DFT results

| formula | symmetry | functional | narrowing of HSE06's band gap by spin-orbit coupling [eV] | band gap by HSE06 without spin-orbit coupling [eV] |
|---|---|---|---|---|
| Na3PbTe | R-3m | HSE06 with spin-orbit coupling | 0.00 | 0.00 |